Computed values

compound & space group & theory & theoretical electronic band gap [eV] \\
\hline
Pt3CuAl6 & P3m1 & DFT-HSE06 & 0.00 \\